DFT results

At the DFT (r2SCAN) level, Au<sub>12</sub>Pd<sub>6</sub>Mn (R-3, #148) shows an energy of formation of -0.10 eV per atom.

At the DFT (r2SCAN) level, Cu<sub>2</sub>Ca<sub>3</sub>Si<sub>4</sub>O<sub>14</sub> (C2/c, #15) shows an effective density of valence states at 300 K of 6.2e+20 per cm³, a distance to the next valence band of its spin of 0.00 eV and a distance to the valence top of the other spin of 0.06 eV.

According to r²SCAN+rVV10, Mo<sub>2</sub>WTe<sub>4</sub>Se<sub>2</sub> (P3m1, #156) has a nearest neighbours (Mo–Se) of 2.56 Å, a nearest neighbours (Mo–Te) of 2.71 Å and a nearest neighbours (W–Te) of 2.71 Å.

According to DFT (r2SCAN), Ga<sub>4</sub>Ir<sub>4</sub>Ba<sub>3</sub> (I-43m, #217) has a unscreened plasma energy of free electrons of 2.97 eV, a lowest plasmon of 11.86 eV, a plasmonic quality −ε1/ε2 at 633 nm of 0.03, a sunlight absorbed by an opaque piece of 49 %, a daylight through a 10 nm film of 37 % and a mean interband ε2 from 800 to 2500 nm of 28.

At the DFT (r2SCAN) level, In<sub>3</sub>Au<sub>2</sub>Ba<sub>8</sub> (Cmmm, #65) shows an electrons per atom (filled shells, Ba 5p) of 6.0, a band centre from the Fermi level (filled shells, Ba 5p) of -14.45 eV, an electrons per atom (filled shells, Au 5d) of 9.8, a band centre from the Fermi level (filled shells, Au 5d) of -4.58 eV, an electrons per atom (filled shells, In 5s) of 1.6 and a band centre from the Fermi level (filled shells, In 5s) of -4.96 eV.

According to DFT (r2SCAN), Nb<sub>4</sub>Zr<sub>2</sub>C<sub>3</sub>Sb<sub>3</sub> (C2/c, #15) has a mean Bader basin volume (Zr) of 13.1 Å³, a mean Bader basin volume (Nb) of 13.9 Å³, a mean Bader basin volume (C) of 13.1 Å³ and a mean Bader basin volume (Sb) of 26.2 Å³.

At the DFT (r2SCAN) level, La2Pt3AgGa4 (P-4m2) shows a resistivity times mean free path along worst axis of 36.0 ×10⁻¹⁶ Ω m².

At the r²SCAN+rVV10 level, SnPuRb<sub>2</sub>Se<sub>4</sub> (P2/m, #10) shows a mean Bader charge (Rb) of 0.78 e, a mean Bader charge (Pu) of 1.80 e, a mean Bader charge (Sn) of 1.02 e and a mean Bader charge (Se) of -1.10 e.

At the DFT (r2SCAN) level, Cr<sub>7</sub>Ta<sub>6</sub> (R-3m, #166) shows an electrons per atom (filled shells, Ta 5d) of 3.9, a band centre from the Fermi level (filled shells, Ta 5d) of -2.23 eV, an electrons per atom (filled shells, Cr 3d) of 5.2 and a band centre from the Fermi level (filled shells, Cr 3d) of -1.93 eV.

At the r²SCAN+U+rVV10 level, MoBaTl<sub>2</sub>Cl<sub>8</sub> (P2/m, #10) shows an energy of formation of -1.52 eV per atom.

According to DFT (r2SCAN), CsRbMgSn (Amm2) has a mean electron mass of 0.29 electron masses.

At the DFT (r2SCAN) level, FeGa₅U (P4/mmm, No. 123) shows an elastic constant (C11) of 181 GPa, an elastic constant (C12) of 32.9 GPa, an elastic constant (C13) of 60.9 GPa, an elastic constant (C33) of 177 GPa, an elastic constant (C44) of 71.6 GPa and an elastic constant (C66) of 58.5 GPa.